YRhPO (P4/nmm) by r2SCAN meta-GGA => mean Y Bader volume 13.4 Å^3, mean Rh Bader volume 16.9 Å^3, mean P Bader volume 19.1 Å^3, mean O Bader volume 12.9 Å^3
Pb(H2SO4)(HSO4)2 (P-1) by r2SCAN+rVV10 => mean Pb Bader volume 20.2 Å^3, mean H Bader volume 1.3 Å^3, mean S Bader volume 3.6 Å^3, mean O Bader volume 16.5 Å^3
KCaTiCl6 (C2/c) by r2SCAN+U+rVV10 => mean K Bader volume 21.5 Å^3, mean Ca Bader volume 13.1 Å^3, mean Ti Bader volume 9.6 Å^3, mean Cl Bader volume 34.4 Å^3
La5Mg4Al4 (I4/m) by r2SCAN meta-GGA => mean La Bader volume 29.4 Å^3, mean Mg Bader volume 10.9 Å^3, mean Al Bader volume 43.1 Å^3